Simulation summary

LDA gives S substituting for N in MoN in P63/mmc (1 in 16) a density of states within about 0.4 eV of the Fermi energy of 0.439 states/eV per atom. r²SCAN predicts that tetragonal FeAu7 intermetallic in I4/mmm, #139 has a density of states within about 0.4 eV of the Fermi energy of 0.526 states/eV per atom and a largest on-site spin moment of 3.368 Bohr magnetons.